According to r²SCAN, Ba2 Cr1 O5 (I4mm) has a ΔE_f of -2.53 eV atom⁻¹.